DFT results

Compound  Symmetry  System  Functional  Remark  Surface energy [J/m²]
CoPdNi  C2/m  (100) surface, 21.3 Å film  PET-OMat-S (machine-learned potential)  -  1.75
FeAs4  C2/m  (110) surface, 10.5 Å film  HSE06  doubtful: it includes the strain energy of another functional's geometry  1.53
Ba2LaRh (100)  P4/nmm  10.2 Å slab  r²SCAN+rVV10  -  0.69
Ga2Al (001)  P4/mmm  18.4 Å slab  LDA  -  0.64
SrNiO3 (strontium nickelate)  P6_3mc  (10-10) face, 13.9 Å slab  SOGGA  doubtful: it includes the strain energy of another functional's geometry  0.65
ScTiNi (001)  Pnma  14.7 Å slab  vdW-DF2  doubtful: it includes the strain energy of another functional's geometry  1.52
Ir2Rh3 (010)  P2_1/m  5.7 Å slab  r2SCAN  -  2.85
Ti2NbAl5 (100)  I4/mmm  3.9 Å slab  PET-OMat-S (machine-learned potential)  -  1.62
MgScS2 (11-20)  R-3m  9.0 Å slab  PBEsol  -  1.07
Hf6In2N (0001)  P-3m1  5.1 Å slab  vdW-DF3-opt2  doubtful: it includes the strain energy of another functional's geometry  1.88
In2AlP3  Cmc21  (010) surface, 10.5 Å film  r2SCAN  -  0.66
TlHfS2Cl (010)  P2_1/m  12.8 Å slab  MS1  doubtful: it includes the strain energy of another functional's geometry  0.32